tetragonal manganese mercury telluride (Mn2HgTe3) in I-4m2, FM ordering
functional: r2SCAN
formation energy per atom: -0.4 eV atom⁻¹

monoclinic SnSiO4 in C2
functional: PBE
formation energy per atom: -2.0 eV atom⁻¹